First-principles data

DFT-PBEsol run on Mo (space group Im-3m), Mo_i at the pure edge dislocation, b = (1/2)⟨111⟩,, dislocation with b = 1/2⟨111⟩ lying along ⟨112⟩ in the (110) slip plane, defect–image distance 7.7 Å along the line (remark: the same calculation in r2SCAN missed its lab check in other metals; may not be converged with the cell's size) finished: defect–dislocation binding energy, positive for attraction = 6.52 eV
DFT-r2SCAN run on ZnSe (space group F-43m), Ga on Zn's site at the coherent twin boundary on (111), a rotation twin, charge +1 finished: Q_Bader(Ga), site nearest the fault plane = 1.11 e, d_min(Ga–X) at the site nearest the fault plane, X = any neighboring atom = 2.436 Å, Bader charge on Ga in the bulk-like region far from the fault = 1.11 e, Ga nearest-neighbour distance far from the fault plane = 2.434 Å
a collision-limit estimate on PBE0-D3(BJ) run on the gas-phase reaction [ZnCl(NMe2)]2 → 2 ZnCl(NMe2) (remark: not checked against measurements) finished: log10 of the upper-bound first-order rate constant (s⁻¹) in the high-pressure limit at 200 °C = 0.8, log10 of the upper-bound first-order rate constant (s⁻¹) in the high-pressure limit at 300 °C = 4.1, log10 of the upper-bound first-order rate constant (s⁻¹) in the high-pressure limit at 400 °C = 6.4
rev-vdW-DF2 run on an adlayer of atomic I on Si-terminated hexagonal MoSi2(10-11), 1.07 nm² cell (remark: the surface itself rearranges) finished: Φ at 3.7 adsorbates per nm² = 4.72 eV, mean net charge per adsorbate from Bader analysis, coverage 3.7 per nm² = -0.37 e, Φ at 4.7 adsorbates per nm² = 4.83 eV, mean net charge per adsorbate from Bader analysis, coverage 4.7 per nm² = -0.36 e, Φ at 6.6 adsorbates per nm² = 5.07 eV, mean net charge per adsorbate from Bader analysis, coverage 6.6 per nm² = -0.35 e
PBEsol ΔSCF on r²SCAN+rVV10 geometries run on dried amorphous SiO2, with strained, exposed Si and 1.4 free OH per nm², C atom (bonded to N and 2 C; C-N 1.38 Å, C-C 1.40 Å) of intact adsorbed benzotriazole, coverage 0.69 per nm² (remark: its lab check passed, but had no case like this; one small patch, and a learned potential made the glass; the surface is metastable, as it has a lower form) finished: C 1s binding energy (referenced to the vacuum level of the adsorbate-free surface, calibrated to one measured line) = 292.72 eV
rev-vdW-DF2 run on c-[CCCHCHCH] adsorbed on Al3Ti(110) with Al termination (remark: this method missed its lab check) finished: formation energy referenced to gas-phase CH4 and H2 = 5.84 eV
HSE06 on r²SCAN geometries run on amorphous In-Ga-Zn oxide (In:Ga:Zn = 1:3:2), Ga atom (bonded to 5 O; to 4 O without the defect; 3.39 Å from the defect) at interstitial H (charge -1; as a hydroxyl; nearest metals Zn at 2.6 Å, Ga at 2.6 Å, Ga at 2.7 Å, In at 3.3 Å and In at 3.3 Å) (remark: such values missed their lab check; a learned potential made the glass; metals trap two of the electrons, and in HSE06 such forms are almost never as stable as charge +1) finished: ⁷¹Ga quadrupole coupling C_Q (eQV_zz/h) = -30.6 MHz
LAK on r²SCAN geometries run on amorphous In-Ga-Zn oxide (In:Ga:Zn = 4:2:3), Ga atom (bonded to 4 O; 3.64 Å from the defect) at an O vacancy holding one H (charge +1; as H on metal; the missing O was bonded to 2 In and 1 Ga; nearest metals Ga at 1.7 Å, In at 2.2 Å, In at 2.3 Å, Zn at 2.7 Å and Zn at 3.5 Å) (remark: such values missed their lab check; a learned potential made the glass) finished: ⁷¹Ga quadrupole coupling C_Q (eQV_zz/h) = 12.8 MHz